Computed values

rhombohedral K₂Pb(OH)₆ (R3̄); r2SCAN meta-GGA; O 2p electron count per atom (filled states): 5.0; O 2p-band center vs. VBM (occupied states): -1.88 eV; H 1s electron count per atom (filled states): 0.3; H 1s-band center vs. VBM (occupied states): -4.66 eV
orthorhombic PdPt₂Bi intermetallic (Imma); r2SCAN meta-GGA; Bi 6p electron count per atom (filled states): 2.9; centroid of the occupied Bi 6p PDOS (EF = 0): -4.92 eV
hexagonal La₂Ir₉B₆ (lanthanum iridium boride) (P6/mmm); r2SCAN meta-GGA; La 5d electron count per atom (filled states): 2.0; centroid of the occupied La 5d PDOS (EF = 0): -3.38 eV; La 4f electron count per atom (filled states): 0.2; centroid of the occupied La 4f PDOS (EF = 0): -2.29 eV; Ir 5d electron count per atom (filled states): 7.8; centroid of the occupied Ir 5d PDOS (EF = 0): -3.54 eV
LaAgTa2O7 (I-4m2); r2SCAN meta-GGA; Ta 5d electron count per atom (filled states): 2.3; Ta 5d-band center vs. VBM (occupied states): -4.73 eV; O 2p electron count per atom (filled states): 4.9; O 2p-band center vs. VBM (occupied states): -3.36 eV
triclinic C₁₅H₁₂MoN₂O₆ (P1̄); r2SCAN+rVV10; N 2p electron count per atom (filled states): 3.3; N 2p-band center vs. VBM (occupied states): -5.01 eV; H 1s electron count per atom (filled states): 0.6; H 1s-band center vs. VBM (occupied states): -6.18 eV; Mo 4d electron count per atom (filled states): 3.5; Mo 4d-band center vs. VBM (occupied states): -5.76 eV
rhombohedral Ba₈As₄Br₃Cl (R3̄m); r2SCAN+rVV10; Br 4p electron count per atom (filled states): 5.8; Br 4p-band center vs. VBM (occupied states): -4.25 eV; Cl 3p electron count per atom (filled states): 5.8; Cl 3p-band center vs. VBM (occupied states): -4.48 eV
monoclinic Cs₄PaO₂(CO₃)₃ (C2/c); r2SCAN meta-GGA; C 2p electron count per atom (filled states): 1.4; C 2p-band center vs. VBM (occupied states): -5.31 eV; O 2p electron count per atom (filled states): 4.7; O 2p-band center vs. VBM (occupied states): -2.45 eV
tetragonal Sr₂NiIr₃Sb₄ (strontium nickel iridium antimonide) (P4̄m2); r2SCAN meta-GGA; Sb 5p electron count per atom (filled states): 3.6; centroid of the occupied Sb 5p PDOS (EF = 0): -3.97 eV